DFT results

Zr₄Mo₃Mn₅ in P6̄m2 by r²SCAN -> highest magnetic moment on any atom 3.42 μB, spontaneous magnetization 0.00 T, magnitude of the spin polarization at the Fermi level 0.00 %, E(lowest non-FM order) − E(FM) -153 meV per magnetic atom